Relaxed structures from a DFT study of these cases:
- a regular Sn-Al bond with added 2 F near the interface of amorphous Al2O3 on SnO(001)
- a regular Sn-Al bond near the interface of amorphous Al2O3 on SnO(001)

They can include metastable forms and reference structures, such as a clean host or a free molecule. Learned potentials proposed many of the starting structures, and made any amorphous part.

A periodic cell (Al50F2O123Sn48), relaxed in r2SCAN+rVV10:
223
Lattice="10.7281 0 0 0 10.7281 0 0 0 28.4067" pbc="T T T"
Sn 7.057 1.983 1.612
Sn 4.494 4.645 1.617
Sn 9.935 4.755 1.584
Sn 7.132 7.408 1.591
Sn 9.703 10.126 1.596
Sn 1.735 2.04 1.658
Sn 1.825 7.45 1.834
Sn 4.292 10.007 1.858
O 8.517 3.392 2.634
O 5.891 5.977 2.747
O 8.577 6.079 2.727
O 5.647 0.613 2.825
O 0.291 0.757 2.781
O 3.212 6.035 2.797
O 5.719 8.65 2.823
O 0.348 8.82 2.776
O 8.406 8.767 2.817
O 2.951 0.685 2.931
O 8.314 0.73 2.873
O 5.827 3.294 2.866
O 0.462 3.438 2.878
O 3.149 3.354 2.853
O 0.543 6.13 2.87
O 3.027 8.697 3.141
Sn 9.742 2.087 3.916
Sn 7.227 4.684 3.869
Sn 9.787 7.432 3.927
Sn 4.418 2.019 4.005
Sn 1.831 4.703 3.988
Sn 4.521 7.282 4.016
Sn 1.586 10.136 4.039
Sn 7.064 10.059 3.972
Sn 7.093 1.94 6.415
Sn 1.742 1.991 6.418
Sn 4.516 4.617 6.419
Sn 9.878 4.662 6.404
Sn 7.154 7.307 6.409
Sn 1.784 7.354 6.417
Sn 4.365 9.993 6.424
Sn 9.723 10.019 6.411
O 0.333 0.654 7.521
O 8.513 3.294 7.5
O 3.189 5.988 7.525
O 5.74 8.629 7.522
O 0.367 8.698 7.535
O 3.012 0.627 7.585
O 5.693 0.579 7.558
O 8.368 0.612 7.614
O 0.462 3.337 7.616
O 3.147 3.307 7.565
O 5.828 3.261 7.632
O 5.874 5.946 7.584
O 0.507 6.023 7.588
O 8.551 5.98 7.562
O 8.425 8.653 7.615
O 3.061 8.671 7.652
Sn 4.42 1.937 8.725
Sn 9.782 1.964 8.684
Sn 7.202 4.614 8.704
Sn 1.834 4.662 8.702
Sn 4.475 7.3 8.693
Sn 9.83 7.334 8.701
Sn 1.681 10.03 8.707
Sn 7.045 9.979 8.714
Sn 9.869 4.414 11.052
Sn 1.982 7.316 11.071
Sn 7 7.251 11.147
Sn 9.717 10.11 11.093
Sn 1.772 1.909 11.167
Sn 7.072 1.851 11.246
Sn 4.591 4.547 11.19
Sn 4.353 9.965 11.27
O 0.54 5.939 12.048
O 0.358 8.704 12.129
O 0.303 0.637 12.236
O 8.599 5.82 12.2
O 3.243 5.96 12.223
O 3.2 3.239 12.266
O 8.534 3.167 12.272
O 8.413 8.533 12.329
O 5.729 8.58 12.338
O 5.676 0.527 12.422
O 8.349 0.489 12.405
O 2.987 0.582 12.407
O 0.485 3.273 12.354
O 5.918 5.881 12.405
O 5.853 3.206 12.457
O 3.043 8.62 12.488
Sn 9.89 7.236 12.831
Sn 1.886 4.6 13.405
Sn 9.824 1.923 13.53
Sn 7.244 4.54 13.541
Sn 7.052 9.901 13.548
Sn 1.644 9.978 13.54
Sn 4.397 1.917 13.583
Sn 4.446 7.232 13.588
F 0.6 7.167 14.32
F 9.065 7.011 14.719
O 10.538 4.563 15.672
Al 10.47 6.538 15.867
O 1.59 6.163 16.295
O 3.114 8.766 16.462
Al 1.384 4.479 16.67
O 0.155 8.182 16.712
O 2.604 3.363 16.976
O 9.052 6.032 17.041
Al 1.922 7.684 17.041
Al 9.573 4.363 17.158
O 8.9 0.008 17.343
O 0.581 1.508 17.343
O 8.656 2.937 17.587
Al 3.898 9.739 17.635
O 5.828 4.006 17.724
Al 9.906 9.26 17.681
Al 2.203 1.925 17.83
O 3.435 0.659 17.938
Al 9.711 1.485 17.911
O 8.35 8.509 18.046
O 5.686 9.368 18.027
O 0.309 4.566 18.178
Al 7.364 10.177 18.234
Al 6.995 2.946 18.413
O 4.391 6.67 18.544
Al 8.41 6.814 18.463
O 6.732 1.204 18.742
O 1.742 7.087 18.751
O 6.795 6.6 18.97
Al 5.575 7.869 19.029
Al 5.772 5.11 19.074
O 3.075 9.283 19.157
O 0.003 9.411 19.265
Al 0.521 5.861 19.431
O 9.592 1.229 19.637
O 2.224 1.912 19.704
O 9.492 6.147 19.681
O 7.126 4.047 19.848
Al 3.26 6.149 19.756
Al 3.043 0.247 19.864
Al 1.589 8.553 19.994
O 7.7 10.095 20.023
O 1.931 4.986 20.25
Al 6.453 0.76 20.513
O 4.604 5.13 20.491
Al 9.555 10.058 20.498
O 4.588 0.559 20.702
Al 2.119 3.272 20.842
O 5.708 8.367 20.759
O 0.561 7.261 20.867
Al 10 2.018 21.105
O 3.018 7.33 21.108
O 1.911 9.98 21.144
Al 9.453 6.668 21.439
O 8.962 8.454 21.371
O 6.269 2.276 21.473
O 0.597 3.032 21.64
Al 7.272 3.867 21.621
Al 7.248 8.984 21.587
O 3.581 3.142 21.848
O 10.077 0.394 21.869
O 8.87 3.128 21.889
Al 4.647 1.771 22.015
O 7.891 5.782 21.96
Al 4.484 7.897 21.97
Al 1.512 6.41 22.147
O 6.875 10.659 22.159
Al 4.36 4.818 22.279
O 10.61 5.562 22.433
O 5.006 6.468 22.799
Al 2.118 9.463 22.8
Al 10.132 3.88 22.987
O 2.651 5.261 22.964
O 3.88 9.197 23.016
O 6.036 4.295 23.066
Al 6.75 6.319 23.201
O 6.925 8.215 23.151
O 1.517 7.83 23.298
Al 10.527 0.565 23.574
O 4.414 1.057 23.609
Al 7.415 0.588 23.664
O 1.381 10.597 23.899
O 10.526 2.278 23.988
O 7.314 2.243 24.185
O 8.982 10.664 24.178
O 9.137 4.372 24.409
Al 4.694 9.958 24.402
Al 5.886 3.326 24.727
O 4.02 3.647 24.707
Al 2.676 4.796 24.692
O 7.168 6.601 24.907
O 6.442 10.374 24.874
Al 1.469 7.42 24.999
Al 6.955 8.415 24.953
Al 3.756 1.807 25.147
O 1.095 4.273 25.275
O 5.159 8.381 25.308
Al 8.408 2.958 25.488
O 2.909 6.409 25.471
O 10.692 6.694 25.53
Al 0.508 2.513 25.642
O 3.622 10.584 25.68
O 2.12 1.81 25.756
Al 10.113 4.997 25.763
O 5.316 2.006 25.945
O 1.437 8.889 25.871
Al 1.702 10.707 25.861
O 6.999 3.996 25.963
Al 9.123 10.575 25.966
O 10.716 0.571 26.05
O 8.492 8.837 26.076
Al 4.343 7.18 26.346
Al 7.083 5.681 26.405
Al 6.346 0.712 26.472
O 8.048 1.159 26.479
O 9.871 3.294 26.52
Al 9.606 7.528 26.724
O 8.786 5.95 26.926
O 5.566 6.196 27.056
Al 3.907 9.966 27.428
O 3.445 8.215 27.476
O 5.559 10.462 27.63
Al 1.616 8.665 27.656
O 2.152 10.385 27.741
O 10.681 8.141 27.947

A periodic cell (Al50F2O123Sn48, charge -1, net moment 1 μB), relaxed in r2SCAN+rVV10:
223
Lattice="10.7281 0 0 0 10.7281 0 0 0 28.4067" pbc="T T T"
Sn 1.513 2.034 1.638
Sn 6.832 2.036 1.612
Sn 4.223 4.718 1.623
Sn 9.652 4.739 1.582
Sn 6.937 7.466 1.593
Sn 9.561 10.116 1.582
Sn 1.666 7.441 1.831
Sn 4.174 10.061 1.879
O 8.228 3.411 2.705
O 5.637 6.063 2.719
O 8.327 6.097 2.746
O 0.119 0.728 2.798
O 8.154 0.743 2.789
O 0.18 3.409 2.841
O 2.861 3.374 2.827
O 5.535 3.386 2.827
O 0.309 6.107 2.792
O 0.225 8.788 2.775
O 8.282 8.797 2.825
O 2.786 0.704 2.903
O 5.492 0.704 2.873
O 2.974 6.044 2.901
O 5.599 8.726 2.881
O 2.906 8.735 3.105
Sn 9.523 2.074 3.914
Sn 6.949 4.742 3.879
Sn 9.603 7.429 3.918
Sn 4.185 2.082 3.998
Sn 1.55 4.695 3.982
Sn 4.331 7.338 4.044
Sn 1.435 10.136 4.033
Sn 6.933 10.112 3.981
Sn 1.499 1.995 6.396
Sn 6.856 2.001 6.377
Sn 4.2 4.674 6.392
Sn 9.566 4.683 6.373
Sn 1.492 7.359 6.388
Sn 6.86 7.37 6.391
Sn 4.148 10.04 6.402
Sn 9.511 10.044 6.388
O 0.131 0.651 7.51
O 5.492 0.656 7.508
O 8.169 0.661 7.527
O 0.175 3.337 7.525
O 2.862 3.326 7.528
O 5.542 3.336 7.537
O 8.224 3.338 7.495
O 0.174 6.02 7.531
O 2.848 6.007 7.509
O 5.536 6.021 7.529
O 8.219 6.021 7.499
O 0.118 8.69 7.514
O 2.802 8.7 7.543
O 5.483 8.699 7.528
O 8.171 8.712 7.547
O 2.812 0.646 7.552
Sn 4.18 1.99 8.691
Sn 9.536 1.994 8.673
Sn 1.512 4.673 8.682
Sn 6.882 4.676 8.672
Sn 4.16 7.352 8.691
Sn 9.533 7.355 8.68
Sn 1.459 10.032 8.693
Sn 6.827 10.047 8.688
Sn 9.557 4.581 11.002
Sn 6.678 7.328 11.038
Sn 1.516 1.889 11.075
Sn 6.858 1.944 11.113
Sn 4.207 4.652 11.077
Sn 1.403 7.317 11.137
Sn 9.441 10.001 11.069
Sn 4.045 9.98 11.172
O 8.101 5.925 11.937
O 0.089 0.591 12.147
O 2.935 3.245 12.113
O 2.796 5.961 12.143
O 7.988 8.678 12.107
O 5.47 0.614 12.211
O 0.22 3.237 12.157
O 5.593 3.308 12.234
O 8.285 3.274 12.188
O 0.084 5.892 12.175
O 10.678 8.64 12.193
O 2.776 0.603 12.32
O 8.153 0.605 12.276
O 5.476 5.981 12.253
O 2.667 8.661 12.308
O 5.344 8.661 12.279
Sn 1.527 4.587 13.334
Sn 9.339 7.233 13.271
Sn 9.576 1.948 13.372
Sn 4.169 1.973 13.412
Sn 6.903 4.672 13.357
Sn 6.764 9.971 13.393
Sn 4.044 7.289 13.513
Sn 1.335 9.957 13.48
F 1.074 7.322 14.258
O 0.134 5.121 15.857
Al 0.622 6.978 15.891
F 9.752 7.857 15.959
O 2.28 6.292 16.396
O 3.727 8.827 16.397
Al 1.681 4.712 16.831
O 1.011 8.364 17.005
O 2.8 3.493 17.13
Al 9.759 4.478 17.153
O 8.539 5.619 17.237
O 0.874 1.48 17.311
O 9.203 10.6 17.349
Al 2.78 7.708 17.379
O 8.996 2.872 17.512
Al 10.189 9.04 17.594
Al 4.246 9.907 17.595
O 6.01 3.846 17.84
Al 10.001 1.396 17.866
Al 2.437 1.985 17.855
O 3.738 0.783 17.986
O 5.953 9.426 18.135
O 0.485 4.662 18.237
O 8.579 8.405 18.192
Al 7.684 10.098 18.277
Al 7.353 2.898 18.369
Al 8.431 6.687 18.535
O 4.304 6.991 18.478
O 7.046 1.173 18.746
O 1.928 7.002 18.912
O 3.131 9.331 18.994
O 6.79 6.564 19.105
Al 5.687 7.911 19.065
Al 6.078 4.927 19.177
O 0.143 9.342 19.31
Al 0.655 5.873 19.538
O 9.84 1.206 19.611
O 2.384 1.899 19.737
Al 3.209 0.242 19.84
Al 3.401 6.167 19.78
O 9.628 6.163 19.751
O 7.447 3.98 19.886
Al 1.682 8.564 19.961
O 7.908 10.081 20.091
O 2.084 4.981 20.387
O 4.774 5.141 20.423
Al 6.645 0.745 20.486
Al 9.731 9.994 20.513
O 4.767 0.535 20.689
O 5.848 8.402 20.799
Al 2.292 3.249 20.881
O 0.712 7.268 20.955
Al 10.201 1.974 21.092
O 2.134 9.94 21.136
O 3.217 7.295 21.18
O 6.45 2.254 21.472
Al 9.63 6.665 21.498
O 9.116 8.434 21.471
Al 7.407 8.981 21.62
O 0.787 2.972 21.701
Al 7.49 3.809 21.668
O 3.787 3.127 21.845
O 10.255 0.355 21.874
O 9.069 3.053 21.935
Al 4.834 1.732 22.014
O 8.079 5.731 22.019
Al 4.667 7.882 22.015
Al 1.711 6.361 22.156
O 7.004 10.648 22.192
Al 4.538 4.799 22.26
O 0.068 5.516 22.475
O 5.196 6.426 22.795
Al 2.286 9.412 22.797
Al 10.323 3.831 23.009
O 2.852 5.224 23.009
O 6.197 4.249 23.082
O 4.045 9.169 23.061
Al 6.923 6.289 23.222
O 7.055 8.192 23.181
O 1.703 7.785 23.328
Al 10.689 0.533 23.572
O 4.582 1.041 23.626
Al 7.575 0.56 23.684
O 1.538 10.55 23.905
O 10.69 2.235 24.033
O 7.479 2.211 24.214
O 9.145 10.644 24.197
O 9.309 4.332 24.431
Al 4.858 9.938 24.426
Al 6.046 3.288 24.746
Al 2.853 4.76 24.725
O 4.187 3.608 24.763
O 7.316 6.574 24.933
O 6.603 10.344 24.905
Al 1.641 7.379 25.016
Al 7.1 8.388 24.976
Al 3.922 1.778 25.17
O 1.267 4.239 25.312
O 5.311 8.357 25.361
Al 8.575 2.933 25.505
O 3.074 6.372 25.52
O 0.131 6.662 25.555
Al 0.67 2.474 25.675
O 3.783 10.556 25.701
O 2.281 1.773 25.771
Al 10.285 4.963 25.776
O 1.607 8.852 25.883
Al 1.858 10.672 25.856
O 5.482 1.963 25.975
O 7.159 3.965 25.984
Al 9.283 10.547 25.983
O 0.149 0.533 26.087
O 8.637 8.81 26.079
Al 7.237 5.649 26.424
Al 4.496 7.151 26.395
Al 6.505 0.668 26.507
O 8.206 1.12 26.52
O 10.034 3.268 26.552
Al 9.75 7.506 26.714
O 8.938 5.932 26.941
O 5.724 6.161 27.097
Al 4.053 9.939 27.446
O 3.588 8.184 27.532
Al 1.75 8.653 27.664
O 2.294 10.365 27.742
O 5.706 10.423 27.67
O 0.068 8.163 27.937

A periodic cell (Al50F2O123Sn48), relaxed in r2SCAN+rVV10:
223
Lattice="10.7281 0 0 0 10.7281 0 0 0 28.4067" pbc="T T T"
Sn 7.094 1.979 1.602
Sn 4.529 4.63 1.604
Sn 9.971 4.759 1.573
Sn 7.153 7.404 1.58
Sn 9.724 10.13 1.588
Sn 1.771 2.033 1.65
Sn 1.839 7.444 1.824
Sn 4.308 9.995 1.846
O 8.56 3.395 2.618
O 5.919 5.965 2.736
O 8.604 6.083 2.709
O 5.675 0.599 2.799
O 0.322 0.758 2.772
O 3.192 3.343 2.846
O 3.237 6.024 2.769
O 5.733 8.639 2.811
O 0.361 8.822 2.767
O 8.419 8.768 2.801
O 2.981 0.674 2.928
O 8.343 0.734 2.876
O 5.871 3.281 2.859
O 0.504 3.438 2.862
O 0.568 6.128 2.875
O 3.04 8.681 3.131
Sn 9.779 2.09 3.907
Sn 7.262 4.68 3.857
Sn 9.807 7.433 3.918
Sn 4.457 2.005 3.994
Sn 1.868 4.696 3.977
Sn 4.542 7.269 4.001
Sn 1.61 10.129 4.032
Sn 7.085 10.055 3.96
Sn 7.138 1.937 6.404
Sn 1.788 1.979 6.406
Sn 4.563 4.603 6.406
Sn 9.925 4.663 6.392
Sn 1.83 7.343 6.407
Sn 7.198 7.306 6.397
Sn 4.408 9.979 6.414
Sn 9.765 10.02 6.401
O 0.377 0.649 7.514
O 5.737 0.57 7.539
O 8.56 3.298 7.485
O 3.236 5.971 7.512
O 8.598 5.985 7.549
O 5.784 8.62 7.516
O 0.409 8.694 7.517
O 3.055 0.61 7.574
O 8.413 0.616 7.606
O 0.51 3.332 7.597
O 3.195 3.289 7.553
O 5.876 3.252 7.625
O 5.922 5.936 7.565
O 0.555 6.018 7.583
O 3.106 8.652 7.644
O 8.468 8.656 7.603
Sn 4.467 1.923 8.714
Sn 9.828 1.966 8.672
Sn 7.25 4.612 8.69
Sn 1.883 4.651 8.69
Sn 4.524 7.285 8.682
Sn 9.875 7.335 8.69
Sn 1.726 10.018 8.696
Sn 7.09 9.977 8.706
Sn 9.924 4.421 11.022
Sn 1.826 1.885 11.145
Sn 2.061 7.301 11.065
Sn 7.076 7.252 11.144
Sn 9.771 10.113 11.091
Sn 7.123 1.85 11.237
Sn 4.654 4.533 11.176
Sn 4.422 9.945 11.266
O 0.602 5.928 12.038
O 0.435 8.71 12.096
O 0.352 0.638 12.234
O 3.255 3.213 12.243
O 8.59 3.182 12.239
O 8.659 5.846 12.168
O 3.304 5.93 12.22
O 0.541 3.27 12.309
O 8.495 8.547 12.34
O 5.805 8.571 12.349
O 5.733 0.516 12.415
O 8.405 0.507 12.409
O 3.046 0.559 12.384
O 5.981 5.872 12.377
O 5.906 3.196 12.454
O 3.122 8.596 12.489
Sn 9.98 7.24 12.806
Sn 1.948 4.564 13.384
Sn 9.878 1.932 13.5
Sn 7.313 4.55 13.527
Sn 1.717 9.957 13.547
Sn 4.451 1.899 13.563
Sn 4.514 7.213 13.584
Sn 7.119 9.9 13.556
F 0.894 7.25 14.228
F 9.327 6.94 14.693
O 10.636 4.804 15.721
Al 0.153 6.678 15.753
O 1.892 6.2 16.33
O 3.295 8.772 16.426
O 10.706 8.097 16.708
Al 1.404 4.568 16.776
Al 9.5 4.43 17.092
O 8.505 5.787 17.054
O 2.614 3.473 17.154
O 0.583 1.572 17.308
Al 2.701 7.408 17.292
O 8.879 10.682 17.366
O 8.682 2.897 17.508
Al 3.894 9.857 17.609
Al 9.799 9.139 17.684
O 5.775 3.904 17.785
O 3.431 0.75 17.948
Al 9.715 1.45 17.877
Al 2.175 1.979 17.868
O 8.204 8.463 18.101
O 5.634 9.419 18.066
O 0.217 4.673 18.169
Al 7.334 10.161 18.251
Al 7.051 2.901 18.363
Al 8.208 6.731 18.427
O 4.095 6.899 18.41
O 6.722 1.19 18.735
O 1.681 7.079 18.779
O 6.568 6.561 18.988
Al 5.46 7.908 19.019
O 2.963 9.335 19.078
Al 5.83 4.95 19.153
O 10.636 9.393 19.264
Al 0.411 5.925 19.435
O 9.578 1.243 19.616
O 2.144 1.909 19.735
O 9.379 6.218 19.666
Al 3.164 6.161 19.77
Al 2.974 0.258 19.87
O 7.186 3.991 19.854
Al 1.476 8.589 19.93
O 7.656 10.11 20.05
O 1.845 5 20.268
O 4.551 5.182 20.409
Al 6.399 0.769 20.5
Al 9.494 10.057 20.501
O 4.529 0.568 20.693
O 5.627 8.391 20.747
Al 2.058 3.289 20.849
O 0.493 7.28 20.862
Al 9.969 2.017 21.094
O 2.977 7.33 21.115
O 1.858 9.974 21.123
Al 9.378 6.689 21.43
O 8.896 8.47 21.409
O 6.216 2.287 21.46
Al 7.253 3.845 21.648
Al 7.181 9.001 21.584
O 0.557 3.028 21.673
O 3.556 3.173 21.805
O 10.027 0.397 21.864
O 8.838 3.107 21.907
Al 4.596 1.779 22.006
O 7.828 5.773 21.954
Al 4.429 7.911 21.978
Al 1.447 6.412 22.13
O 6.788 10.67 22.165
Al 4.307 4.833 22.254
O 10.544 5.566 22.415
O 4.955 6.464 22.774
Al 2.051 9.457 22.783
O 2.598 5.262 22.947
Al 10.092 3.88 22.991
O 3.814 9.205 23.015
O 5.976 4.295 23.05
O 6.839 8.218 23.14
Al 6.693 6.321 23.192
O 1.456 7.828 23.288
Al 10.467 0.564 23.57
O 4.348 1.072 23.6
Al 7.357 0.592 23.66
O 1.322 10.595 23.889
O 10.457 2.272 24.001
O 7.255 2.249 24.171
O 8.922 10.661 24.17
O 9.083 4.377 24.402
Al 4.635 9.965 24.396
Al 5.826 3.328 24.721
O 3.961 3.649 24.699
Al 2.619 4.799 24.677
O 7.115 6.606 24.895
Al 6.895 8.42 24.945
O 6.383 10.379 24.869
Al 1.411 7.422 24.99
Al 3.697 1.812 25.144
O 1.037 4.273 25.254
O 5.1 8.384 25.297
Al 8.356 2.961 25.475
O 2.854 6.41 25.457
O 10.637 6.696 25.525
Al 0.45 2.512 25.643
O 3.566 10.591 25.675
O 2.061 1.811 25.755
Al 10.057 5.001 25.758
O 5.259 2.011 25.938
O 6.944 3.999 25.95
O 1.385 8.889 25.865
Al 1.646 10.706 25.857
Al 9.066 10.575 25.959
O 10.66 0.566 26.05
O 8.435 8.838 26.071
Al 4.287 7.181 26.334
Al 7.03 5.683 26.394
Al 6.292 0.719 26.463
O 7.994 1.165 26.462
O 9.816 3.3 26.517
Al 9.552 7.53 26.722
O 8.731 5.951 26.919
O 5.511 6.198 27.041
Al 3.856 9.967 27.423
O 3.395 8.216 27.464
O 5.507 10.467 27.62
Al 1.567 8.661 27.65
O 2.101 10.381 27.74
O 10.633 8.135 27.944

A periodic cell (Al50F2O123Sn48, charge -2), relaxed in r2SCAN+rVV10:
223
Lattice="10.7281 0 0 0 10.7281 0 0 0 28.4067" pbc="T T T"
Sn 6.92 1.977 1.635
Sn 4.352 4.647 1.635
Sn 9.774 4.698 1.599
Sn 7.021 7.399 1.612
Sn 9.588 10.082 1.606
Sn 1.592 2.003 1.657
Sn 1.728 7.408 1.82
Sn 4.206 10.009 1.873
O 8.355 3.357 2.686
O 5.758 5.989 2.746
O 8.445 6.045 2.739
O 0.167 0.697 2.783
O 8.197 0.69 2.845
O 2.988 3.33 2.828
O 3.085 6.01 2.839
O 0.42 6.071 2.816
O 5.628 8.659 2.84
O 8.314 8.737 2.845
O 0.258 8.754 2.757
O 5.534 0.631 2.853
O 2.831 0.657 2.913
O 5.663 3.311 2.862
O 0.302 3.377 2.873
O 2.94 8.686 3.103
Sn 9.61 2.034 3.939
Sn 7.074 4.678 3.901
Sn 9.684 7.385 3.936
Sn 4.271 2.018 4.018
Sn 1.677 4.663 3.993
Sn 4.402 7.282 4.04
Sn 6.962 10.046 4
Sn 1.478 10.09 4.04
Sn 1.582 1.925 6.43
Sn 6.948 1.929 6.42
Sn 4.349 4.605 6.425
Sn 9.711 4.608 6.416
Sn 1.609 7.292 6.424
Sn 6.982 7.3 6.428
Sn 4.205 9.969 6.432
Sn 9.565 9.968 6.43
O 0.18 0.578 7.519
O 5.54 0.587 7.517
O 2.989 3.259 7.524
O 8.355 3.262 7.514
O 3.007 5.943 7.526
O 8.374 5.95 7.521
O 0.193 8.615 7.518
O 5.564 8.627 7.524
O 2.857 0.575 7.591
O 8.217 0.582 7.584
O 0.301 3.263 7.593
O 5.672 3.266 7.595
O 0.334 5.942 7.573
O 5.696 5.949 7.568
O 2.884 8.627 7.605
O 8.251 8.633 7.621
Sn 4.268 1.917 8.718
Sn 9.628 1.916 8.717
Sn 1.663 4.601 8.713
Sn 7.03 4.604 8.712
Sn 4.285 7.282 8.719
Sn 9.653 7.277 8.724
Sn 1.518 9.958 8.726
Sn 6.882 9.972 8.73
Sn 1.562 1.778 11.118
Sn 9.718 4.48 11.114
Sn 4.402 4.57 11.092
Sn 6.953 1.844 11.208
Sn 1.547 7.224 11.189
Sn 6.89 7.262 11.154
Sn 4.131 9.916 11.193
Sn 9.483 9.879 11.233
O 3.056 3.164 12.069
O 8.342 5.856 12.127
O 0.116 0.473 12.245
O 0.316 5.765 12.236
O 3.027 5.889 12.164
O 5.486 0.557 12.26
O 0.345 3.113 12.289
O 5.707 3.236 12.332
O 8.399 3.171 12.283
O 5.696 5.9 12.306
O 0.066 8.51 12.287
O 5.474 8.593 12.261
O 2.807 0.528 12.364
O 8.161 0.487 12.439
O 8.12 8.521 12.443
O 2.803 8.587 12.365
Sn 1.747 4.461 13.335
Sn 4.225 1.897 13.435
Sn 9.531 7.15 13.41
Sn 9.66 1.836 13.501
Sn 7.045 4.565 13.453
Sn 4.21 7.211 13.493
Sn 1.448 9.864 13.551
Sn 6.789 9.902 13.55
F 1.391 7.182 14.231
F 9.24 9.433 15.045
Al 0.597 6.655 15.672
O 0.107 4.859 15.765
O 2.188 6.125 16.4
O 3.446 8.762 16.462
O 0.055 7.945 16.652
Al 9.561 9.159 16.733
Al 1.571 4.538 16.867
O 8.543 5.774 17.023
Al 9.637 4.502 17.09
O 8.945 0.072 17.263
O 0.715 1.702 17.288
O 2.804 3.514 17.349
Al 2.946 7.377 17.335
O 8.829 2.957 17.5
Al 4.024 9.871 17.626
Al 9.846 1.485 17.841
O 5.934 3.989 17.802
O 8.246 8.531 17.766
Al 2.302 1.989 17.927
O 3.537 0.75 17.974
O 5.756 9.482 18.095
O 0.341 4.709 18.204
Al 7.475 10.218 18.196
Al 8.383 6.85 18.321
Al 7.207 2.966 18.354
O 4.31 6.89 18.457
O 6.866 1.248 18.733
O 1.881 7.095 18.789
O 6.783 6.669 19.032
Al 5.622 7.973 19.05
O 3.153 9.323 19.116
Al 6.027 5.048 19.156
O 0.107 9.466 19.28
Al 0.557 6.001 19.413
O 9.677 1.293 19.579
O 9.521 6.328 19.603
O 2.272 1.891 19.784
Al 3.329 6.174 19.798
Al 3.123 0.246 19.901
O 7.35 4.04 19.859
Al 1.555 8.662 19.871
O 7.794 10.081 19.983
O 1.997 5.024 20.294
O 4.739 5.208 20.435
Al 9.663 10.066 20.397
Al 6.556 0.789 20.472
O 4.691 0.583 20.695
O 5.763 8.423 20.785
Al 2.199 3.305 20.853
O 0.652 7.293 20.85
Al 10.1 2.036 21.057
O 2.052 9.988 21.145
O 3.149 7.292 21.175
Al 9.529 6.725 21.385
O 9.041 8.488 21.401
O 6.368 2.304 21.453
Al 7.397 3.864 21.636
Al 7.343 9.018 21.567
O 0.69 3.04 21.669
O 10.156 0.416 21.818
O 3.704 3.19 21.809
O 8.977 3.117 21.904
Al 4.75 1.798 21.994
O 7.984 5.791 21.95
Al 4.581 7.913 22.007
Al 1.611 6.412 22.102
O 6.982 10.695 22.131
Al 4.463 4.853 22.256
O 10.689 5.579 22.392
O 5.117 6.475 22.818
Al 2.198 9.451 22.785
Al 10.236 3.896 22.964
O 2.747 5.263 22.966
O 3.959 9.202 23.05
O 6.127 4.296 23.055
O 6.995 8.246 23.141
Al 6.862 6.348 23.188
O 1.595 7.825 23.284
Al 10.613 0.58 23.507
Al 7.519 0.602 23.642
O 4.504 1.087 23.596
O 1.45 10.596 23.885
O 10.605 2.278 23.997
O 7.407 2.253 24.171
O 9.085 10.684 24.165
O 9.238 4.387 24.392
Al 4.785 9.977 24.404
Al 5.976 3.333 24.711
O 4.111 3.654 24.716
Al 2.769 4.803 24.685
O 7.273 6.627 24.895
Al 7.044 8.438 24.94
O 6.536 10.392 24.856
Al 1.559 7.423 24.977
Al 3.849 1.819 25.141
O 1.19 4.278 25.276
O 5.255 8.4 25.32
Al 8.507 2.972 25.459
O 2.999 6.418 25.467
O 0.055 6.701 25.518
Al 0.592 2.509 25.641
O 2.209 1.817 25.74
Al 10.209 5.005 25.749
O 3.713 10.602 25.677
Al 1.786 10.713 25.842
O 5.411 2.013 25.938
O 7.096 4.008 25.939
O 1.54 8.891 25.851
Al 9.223 10.593 25.952
O 0.082 0.583 26.084
O 8.578 8.856 26.053
Al 4.428 7.191 26.342
Al 7.174 5.692 26.384
Al 6.439 0.719 26.467
O 8.139 1.168 26.468
O 9.957 3.309 26.51
Al 9.687 7.542 26.695
O 8.873 5.966 26.91
O 5.649 6.19 27.029
Al 3.992 9.975 27.434
O 3.529 8.219 27.48
Al 1.697 8.674 27.639
O 5.646 10.464 27.619
O 2.232 10.391 27.721
O 0.024 8.172 27.91
